GaF3 in amorphous form, reaction Ga(NH3)* + 3 F* → Ga vacancy + GaF3(NH3)(g) at a top Ga atom (originally bonded to 5 F), 1.39 nm² supercell; rev-vdW-DF2//r2SCAN+rVV10 (remark: not checked against measurements; one site of one small amorphous model); energy change on desorption of the etch product: 2.39 eV